First-principles data

r2SCAN run on CrMnCo2 [P4/mmm] finished: interband part of Im ε(ω) at a photon energy of 0.5 eV = 33, interband part of Im ε(ω) at a photon energy of 0.75 eV = 24, interband part of Im ε(ω) at a photon energy of 1 eV = 20, interband part of Im ε(ω) at a photon energy of 1.25 eV = 22, interband part of Im ε(ω) at a photon energy of 1.5 eV = 31, interband part of Im ε(ω) at a photon energy of 2 eV = 38
r2SCAN run on Na3CoSn3S8 [R-3m] finished: calculated minimum direct band gap = 0.31 eV, calculated energy gap including spin-orbit interaction = 0.31 eV
r2SCAN + SOC run on Sr3UO2(TeO3)4 [C2/c] finished: valence-band spin splitting = 0.00 meV, valence-band spin-splitting coefficient α = 0.00 eV Å, spin-splitting energy ΔE (CB) = 0.00 meV, coefficient α of the linear-in-k spin splitting in the conduction band = 0.00 eV Å
r2SCAN run on Ba4MgZn3 [P4/mmm] finished: CIELAB lightness L* = 82, a* value = -9, b* coordinate in CIELAB colour space = 1, CIELAB chroma C* = 9